DFT results

clean W(110), surface W atom (bonded to 10 W, and to Hf of the adsorbate; level with the adsorbate-free surface's top heavy atom) beside the adsorbed product of the step HfCl4 → HfCl3* + Cl*, θ = 0.88 nm⁻² by r²SCAN on r²SCAN+rVV10 geometries (remark: the product may have lower forms) → W Bader charge (ground state) -0.29 e, final-state Bader charge of W, including the core-hole charge -0.91 e